First-principles data

At the HSE06 hybrid DFT level, MgCd3Se3Te [Pmm2] (on the lattice of MgPb3Se3Te) (remark: doubtful: a control may not isolate what it is meant to, or may not be quite as described) shows a calculated band gap of 0.44 eV.
According to GFN1-xTB (tight binding), orthorhombic Pb₄Se₃Te [Cmmm, No. 65] has an energy per atom referenced to the Imm2 atomic arrangement of -8.961 meV/atom.